Simulation summary

formula; case; method; (+/0) thermodynamic transition level above the valence band edge [eV]; (+/0) thermodynamic transition level below the conduction band edge [eV]
gurimite (Ba3V2O8); F-for-O substitution, 6c position, (x, y, z) = (0, 0, 0.33); r2SCAN with HSE06 band edges; 3.93; 1.45